{"compound": "amorphous InGaZnO₄", "system": "O atom (neighbours Ga at 1.87 Å (which has 4 O), In at 2.16 Å (5 O), Zn at 2.26 Å (5 O), In at 2.34 Å (5 O); 2.39 Å from the defect) at an O vacancy (charge +2; the missing O was bonded to 3 In and 1 Zn; nearest metals Zn at 1.7 Å, In at 2.2 Å, In at 2.3 Å, Ga at 3.1 Å and Ga at 3.3 Å)", "method": "r2SCAN with a full core hole", "remark": "such values missed their lab check; a learned potential made the glass; includes a lasting rearrangement of the glass", "O K-edge absorption onset shift relative to the same atom without the defect [eV]": -0.49, "O K-edge XAS spectral centroid relative to that of the same atom in the absence of the defect [eV]": -0.58}
{"compound": "amorphous mixed oxide of indium, gallium and zinc in the atomic proportions 5:1:6", "system": "O atom (neighbours Zn at 1.91 Å (which has 4 O), Zn at 1.98 Å (4 O), In at 2.10 Å (4 O); 1.74 Å from the defect) at an O vacancy (charge +2; the missing O was bonded to 2 In and 2 Zn; nearest metals In at 2.2 Å, Zn at 2.2 Å, Zn at 2.2 Å, In at 2.3 Å and Zn at 3.6 Å)", "method": "r2SCAN with half a core hole", "remark": "such values missed their lab check; a learned potential made the glass; includes a lasting rearrangement of the glass", "O K-edge absorption onset shift relative to the same atom without the defect [eV]": -0.32, "O K-edge XAS spectral centroid relative to that of the same atom in the absence of the defect [eV]": -0.55}
{"compound": "amorphous In-Ga-Zn oxide (In:Ga:Zn = 1:1:4)", "system": "hydroxyl's O at interstitial H (charge +1)", "method": "r2SCAN with half a core hole", "remark": "such values missed their lab check; a learned potential made the glass; some sites include a lasting rearrangement of the glass", "E_onset(defect) − E_onset(defect-free) for the O K edge of the same atom, averaged over the 3 sites bound to 1 Ga and 2 Zn [eV]": 1.90, "E_onset(defect) − E_onset(defect-free) for the O K edge of the same atom, averaged over the 4 sites bound to 1 In and 2 Zn [eV]": 2.08, "shift of the onset of the O K-edge absorption (relative to the same atom without the defect, mean over the 3 sites where it's bonded to 3 Zn) [eV]": 2.04, "shift in the centre of gravity of the O K-edge absorption with respect to the same atom in the absence of the defect, mean across 15 sites [eV]": 1.39, "defect-induced shift of the O K-edge XAS centroid for the same atom (lowest of 15 sites) [eV]": 0.92, "O K-edge absorption centroid shift relative to the same atom without the defect, maximum over 15 sites [eV]": 1.86}
{"compound": "amorphous mixed oxide of indium, gallium and zinc in the atomic proportions 1:3:2", "system": "O atom (neighbours Ga at 1.87 Å (which has 5 O), Ga at 1.90 Å (4 O), Zn at 1.98 Å (4 O); 3.96 Å from the defect) at an O vacancy (charge +2; the missing O was bonded to 1 In, 1 Ga and 1 Zn; nearest metals In at 2.2 Å, Ga at 2.5 Å, Zn at 2.7 Å, Zn at 3.0 Å and Ga at 3.8 Å)", "method": "r2SCAN with half a core hole", "remark": "such values missed their lab check; a learned potential made the glass; includes a lasting rearrangement of the glass", "O K-edge absorption onset shift relative to the same atom without the defect [eV]": 0.22, "O K-edge XAS spectral centroid relative to that of the same atom in the absence of the defect [eV]": -0.05}
{"compound": "amorphous In₂O₃", "system": "O atom (of a hydroxyl; neighbours In at 2.23 Å (which has 6 O), In at 2.32 Å (6 O), In at 2.33 Å (6 O); H at 0.970 Å; 0.97 Å from the defect) at interstitial H (charge +1; as a hydroxyl; nearest metals In at 2.5 Å, In at 2.6 Å, In at 2.7 Å, In at 2.8 Å and In at 3.0 Å)", "method": "r2SCAN with half a core hole", "remark": "such values missed their lab check; a learned potential made the glass", "O K-edge absorption onset shift relative to the same atom without the defect [eV]": 2.33, "O K-edge XAS spectral centroid relative to that of the same atom in the absence of the defect [eV]": 1.31}
{"compound": "amorphous In-Zn oxide (In:Zn = 1:3)", "system": "O atom (neighbours In at 2.05 Å (which has 4 O), Zn at 2.12 Å (4 O), Zn at 2.14 Å (5 O), Zn at 2.19 Å (5 O); 2.74 Å from the defect) at an O vacancy (charge 0; the missing O was bonded to 1 In and 3 Zn; nearest metals In at 1.7 Å, Zn at 1.8 Å, Zn at 1.9 Å, Zn at 2.3 Å and Zn at 3.4 Å)", "method": "LAK with a full core hole on r2SCAN geometries", "remark": "such values missed their lab check; a learned potential made the glass", "O K-edge absorption onset shift relative to the same atom without the defect [eV]": -0.46, "O K-edge XAS spectral centroid relative to that of the same atom in the absence of the defect [eV]": -0.18}
{"compound": "amorphous mixed oxide of indium, gallium and zinc in the atomic proportions 4:1:1", "system": "O atom (neighbours Ga at 1.85 Å (which has 4 O), In at 2.16 Å (6 O), In at 2.16 Å (5 O); 2.09 Å from the defect) at an O vacancy (charge +2; the missing O was bonded to 2 In and 1 Ga; nearest metals In at 2.1 Å, In at 2.2 Å, Ga at 2.2 Å, In at 3.2 Å and In at 3.9 Å)", "method": "r2SCAN with half a core hole", "remark": "such values missed their lab check; a learned potential made the glass", "O K-edge absorption onset shift relative to the same atom without the defect [eV]": -0.12, "O K-edge XAS spectral centroid relative to that of the same atom in the absence of the defect [eV]": -0.26}
{"compound": "amorphous mixed oxide of indium, gallium and zinc in the atomic proportions 1:3:6", "system": "O atom (neighbours Zn at 1.82 Å (which has 4 O), Zn at 1.89 Å (4 O), Zn at 1.91 Å (4 O); 2.63 Å from the defect) at an O vacancy (charge +2; the missing O was bonded to 1 Ga and 2 Zn; nearest metals Zn at 1.9 Å, Ga at 2.4 Å, Zn at 2.5 Å, Ga at 2.8 Å and Zn at 3.6 Å)", "method": "r2SCAN with a full core hole", "remark": "such values missed their lab check; a learned potential made the glass", "O K-edge absorption onset shift relative to the same atom without the defect [eV]": -1.11, "O K-edge XAS spectral centroid relative to that of the same atom in the absence of the defect [eV]": 0.26}
{"compound": "amorphous oxide of In and Zn in the atomic ratio 1:1", "system": "O atom (of a hydroxyl; neighbours In at 2.15 Å (which has 6 O), In at 2.16 Å (5 O), In at 2.64 Å (6 O); H at 0.970 Å; 0.97 Å from the defect) at interstitial H (charge +1; as a hydroxyl; nearest metals In at 2.5 Å, In at 2.6 Å, In at 2.9 Å, In at 3.2 Å and Zn at 3.2 Å)", "method": "r2SCAN with half a core hole", "remark": "such values missed their lab check; a learned potential made the glass; includes a lasting rearrangement of the glass", "O K-edge absorption onset shift relative to the same atom without the defect [eV]": 2.36, "O K-edge XAS spectral centroid relative to that of the same atom in the absence of the defect [eV]": 1.42}
{"compound": "amorphous In-Ga-Zn oxide (In:Ga:Zn = 3:1:1)", "system": "O atom (neighbours Ga at 1.82 Å (which has 5 O), Zn at 1.93 Å (4 O), In at 2.11 Å (5 O); 2.78 Å from the defect) at an O vacancy (charge +2; the missing O was bonded to 2 In and 1 Zn; nearest metals In at 2.6 Å, In at 2.6 Å, Zn at 2.9 Å, Ga at 3.1 Å and In at 3.5 Å)", "method": "r2SCAN with a full core hole", "remark": "such values missed their lab check; a learned potential made the glass; includes a lasting rearrangement of the glass", "O K-edge absorption onset shift relative to the same atom without the defect [eV]": -0.75, "O K-edge XAS spectral centroid relative to that of the same atom in the absence of the defect [eV]": 0.19}
{"compound": "amorphous mixed oxide of indium, gallium and zinc in the atomic proportions 1:1:2", "system": "O atom (neighbours Ga at 1.86 Å (which has 4 O), Zn at 2.09 Å (3 O), In at 2.12 Å (6 O), Zn at 2.13 Å (4 O); 3.5 Å from the defect) at an O vacancy (charge 0; the missing O was bonded to 3 In and 1 Zn; nearest metals In at 1.8 Å, Zn at 1.8 Å, In at 2.2 Å, In at 2.9 Å and Zn at 3.7 Å)", "method": "r2SCAN with a full core hole", "remark": "such values missed their lab check; a learned potential made the glass", "O K-edge absorption onset shift relative to the same atom without the defect [eV]": 0.08, "O K-edge XAS spectral centroid relative to that of the same atom in the absence of the defect [eV]": 0.03}
{"compound": "amorphous mixed oxide of indium, gallium and zinc in the atomic proportions 1:2:1", "system": "O atom (of a hydroxyl; neighbours In at 2.21 Å (which has 6 O), In at 2.25 Å (5 O); H at 0.977 Å; 0.98 Å from the defect) at interstitial H (charge +1; as a hydroxyl; nearest metals Ga at 2.4 Å, In at 2.6 Å, In at 2.7 Å, In at 2.9 Å and In at 3.0 Å)", "method": "r2SCAN with half a core hole", "remark": "such values missed their lab check; a learned potential made the glass", "O K-edge absorption onset shift relative to the same atom without the defect [eV]": 1.45, "O K-edge XAS spectral centroid relative to that of the same atom in the absence of the defect [eV]": 1.39}
{"compound": "amorphous mixed oxide of indium, gallium and zinc in the atomic proportions 2:1:1", "system": "O atom (neighbours Zn at 1.86 Å (which has 3 O), In at 2.19 Å (5 O), In at 2.28 Å (5 O), In at 2.47 Å (6 O); 3.86 Å from the defect) at an O vacancy (charge 0; the missing O was bonded to 3 In and 1 Ga; nearest metals In at 1.5 Å, In at 1.9 Å, Ga at 2.4 Å, In at 2.8 Å and Zn at 3.2 Å)", "method": "r2SCAN with half a core hole", "remark": "such values missed their lab check; a learned potential made the glass; includes a lasting rearrangement of the glass", "O K-edge absorption onset shift relative to the same atom without the defect [eV]": 0.11, "O K-edge XAS spectral centroid relative to that of the same atom in the absence of the defect [eV]": -0.64}
{"compound": "amorphous In-Ga-Zn oxide (In:Ga:Zn = 5:1:3)", "system": "O atom (neighbours Ga at 1.95 Å (which has 4 O), In at 2.10 Å (6 O), In at 2.12 Å (6 O); 3.27 Å from the defect) at an O vacancy (charge 0; the missing O was bonded to 1 Ga and 2 Zn; nearest metals Ga at 1.6 Å, Zn at 1.7 Å, Zn at 1.7 Å, Zn at 3.0 Å and Zn at 3.2 Å)", "method": "r2SCAN with half a core hole", "remark": "such values missed their lab check; a learned potential made the glass", "O K-edge absorption onset shift relative to the same atom without the defect [eV]": -0.28, "O K-edge XAS spectral centroid relative to that of the same atom in the absence of the defect [eV]": 0.07}